compound & case & method & Bader effective charge of copper in the ground state [e] & final-state Bader charge of Cu, including the core-hole charge [e] & full span of initial-state Cu 2p3/2 XPS shifts within the set of like atoms (highest − lowest) [eV] \\
\hline
bare (111)-oriented copper surface & surface Cu atom (bonded to 9 Cu, and to N of the adsorbate; 0.1 Å above the adsorbate-free surface's top heavy atom; one of 2 alike) beside intact adsorbed tBuNHNH2, areal coverage of 1.14 per square nanometer & r2SCAN on r2SCAN+rVV10 geometries & 0.13 & 0.63 & 0.11 \\